First-principles data

- hexagonal MoP, dilute In solute: r²SCAN (remark: it replaces P) vacancy–solute binding energy at the most strongly binding neighbor site 1.43 eV
- δ-HfN, dilute F_N: r²SCAN vacancy–solute binding energy at the most strongly binding neighbor site 0.92 eV